DFT results

* Ir2Co3Al5 (space group P-6m2): PET-OMat-S (machine-learned potential) volume 14.1 Å³ per atom
* Si2GeO6 (space group C222), +2% isotropic strain within the (010) plane: LDA electron effective mass 0.55 electron masses
* rutile FeF2 (space group P42/mnm), +2% biaxial strain in the (001) plane: PBE+D2 magnetic moment 0.00 μB per atom; vs experiment: FeF2 (amorphous): saturation moment per atom 1.3 μB (film, approximate; saturated at high field, below 21 K, magnetization)
* RuCoAl2 (space group P4/mmm): PBEsol density of states within about 0.2 eV of the Fermi level 0.546 states/eV per atom, mean Fermi velocity 4.013 10⁵ m/s, shear modulus (Hill average) 117.8 GPa, Young's modulus (Hill average) 296.4 GPa, elastic constant C11 323.2 GPa, elastic constant C12 136.8 GPa